First-principles data

We ran HSE06+D3 on CuHf₂Se₄Br (space group P3̄m1, trigonal) and found that its energy of formation is -1.23 eV per atom.
When CaAlH (space group P4/nmm, tetragonal) is calculated with DFT-r2SCAN, the volume is 19.6 Å³ per atom.
When BeCN₂ (space group I4̄m2, tetragonal) is calculated with DFT-r2SCAN, the net moment is 0.00 μB per atom.
We ran r2SCAN+rVV10 on NdTmSbTe₃ (space group Pmm2, orthorhombic) and found that its volume is 28.8 Å³ per atom.
We ran DFT-r2SCAN on MoTcZn (space group C2/m, monoclinic) (NSP calculation) and found that its energy of formation is 0.07 eV per atom.
We ran DFT-r2SCAN on Os₂Pt (space group R3̄m, rhombohedral) and found that its density is 22.07 g/cm³, its energy above competing phases is 9 meV/atom, its cohesive energy is 7.30 eV/atom and its states at Fermi level is 0.91 per eV per atom.
We ran DFT-HSE06 on HgZn₂S₃ (space group Cmc2₁, orthorhombic) and found that its calculated least direct gap is 2.17 eV, its calculated band gap with spin-orbit coupling is 2.16 eV, its density is 5.44 g/cm³ and its energy above competing phases is 6 meV/atom.
When AlSbTe (space group Pnma, orthorhombic) is calculated with DFT-r2SCAN, the energy of formation is -0.34 eV per atom.